We ran DFT-r2SCAN on a freestanding 1.24-nm-thick (110)-oriented thin film of RuSi (Pm-3m, cubic) (6-layer slab at 300 K, current in the [001] direction) (remark: not checked against measurements) and found that its Sharvin conductance per unit width is 11.8 G₀/nm, its ballistic conductance per unit cross-sectional area is 0.737 ×10¹⁵ S/m², its ratio of ballistic conductance per cross-sectional area to that of the bulk is 1.70 and its fraction of bulk conductivity at the same constant scattering time is 1.26.

We ran DFT-PBEsol on decohesion at a (0001) layer of magnesium atoms substituting for cobalt in Co (P63/mmc, hexagonal) (magnesium sheet concentration 4.78/nm², equivalent to 1 in every 4 primitive planar cells, neutral supercell, split at an interlayer distance of 1.98 Å) and found that its rigid-body separation energy E_sep at a crack opening of 2.2 Å is 4.277 J/m^2 and its unrelaxed W_sep at large separation is 4.637 J/m^2.

When the aqueous Si(OH)3-H + OH⁻ reaction (Si-H bond broken) (associative attack at 1 molar etchant, with 3 more water molecules included explicitly) is calculated with ωB97M-V/C-PCM//B3LYP-D4 (remark: this method missed its lab check), the Gibbs free energy of the product complex relative to the separated reactants at 25 °C is -99.0 kJ/mol.

We ran PBEsol on HSE06 geometries on Ti on Si's site next to interstitial H in β-Si3N4 (P63/m) (charge 0, spin 1/2, about Cs symmetry, nucleus: Si with 4 N at 1.67 to 1.75 Å, 3.02 Å from the atom with the most spin, mean of 2 alike) (remark: the isotropic part lacks core polarization) and found that its ²⁹Si Fermi contact term is -25.3 MHz and its anisotropic HF interaction constant b for ²⁹Si (defined by A∥ = a + 2b) is -1.58 MHz.

We ran DFT-r2SCAN on the F-Ga pair (F_O–Ga_In) in cubic In2O3 (charge +1, on the In site with 6 O at 2.13 to 2.23 Å, atom: F with 3 In at 2.18 to 2.28 Å, 1 Ga at 2.66 Å and 4 O at 2.71 to 2.80 Å, part of the defect) and found that its ground-state partial charge on fluorine from Bader analysis is -0.81 e.

We ran RPBE ΔSCF on r2SCAN+rVV10 geometries on a C atom (bonded to 3 H and In; one of 2 alike) of intact adsorbed InMe3 on clean C54-TiSi2(001) slab (adsorption density 0.64 nm⁻²) (remark: its lab check passed, but had no case like this; the thin slab distorts; the surface is metastable, as it has a lower form; at best metastable, as a reacted form is lower) and found that its C 1s core-level binding energy relative to E_F (calibrated against one experimental peak) is 283.51 eV.

When pseudomorphic Ti/V(100) (overlayer coverage Θ = 1 monolayer) is calculated with r2SCAN+rVV10 (remark: the slab's magnetism may be an artefact), the work function Φ is 3.90 eV, the minimum interatomic distance between the first monolayer and substrate V is 2.62 Å, the absolute Hirshfeld spin moment per atom of the top layer is 0.38 Bohr magnetons and the d-band center of the top layer relative to the Fermi level is 1.25 eV.

When antipolar orthorhombic (Pbca) Hf0.5Zr0.5O2 with Al on 6.25% of the cation sites and compensating vacancies on 1.56% of the O sites (clamped to the polar phase's (001) plane at +2% biaxial strain, in its own lowest orientation, one quasi-random Hf15Zr15Al2O63 cell) is calculated with HSE06 on r2SCAN+rVV10 geometries (remark: not checked against measurements), the computed band gap (counting any defect levels) is 5.3 eV.

When the gas-phase dissociative ionization e⁻ + MeCHO → CH2CHO⁺ (rearranged) + H + 2 e⁻ (parent molecule: acetaldehyde) is calculated with ωB97M-V//ωB97X-D3(BJ), the thermochemical onset at 0 K is 13.07 eV.

When YHg (Pm-3m, cubic) (crystal structure from r2SCAN) is calculated with r2SCAN + SOC + Boltzmann transport with a constant mean free path (remark: the same calculation in r2SCAN missed its lab check; the mean Hall coefficient's sign depends on the scattering that is assumed), the ordinary R_H at 295 K (low-field limit, negative if electron-like) is 0.783 ×10⁻¹⁰ m³/C.

We ran a collision-limit estimate on ωB97M(2)//PBE0-D3(BJ) on the gas-phase reaction ZnMe(OiPr) → ZnMe + OiPr (remark: not checked against measurements) and found that its log10 of an upper bound on the high-pressure rate constant in s⁻¹ at 200 °C is -23.8, its log10 of an upper bound on the high-pressure rate constant in s⁻¹ at 300 °C is -16.4 and its log10 of an upper bound on the high-pressure rate constant in s⁻¹ at 400 °C is -11.2.

When a free-standing 0.72 nm thick (110) film of Al3Sc (Pm-3m) (5 atomic layers, both faces Al-terminated, with 4.2 N atoms/nm² adsorbed in an ordered layer on the top face) is calculated with RPBE on rescaled r2SCAN geometries (remark: not checked against measurements), the energy of adsorption per nitrogen atom from 1/2 N2, negative when bound, neglecting zero-point vibrations is -1.04 eV.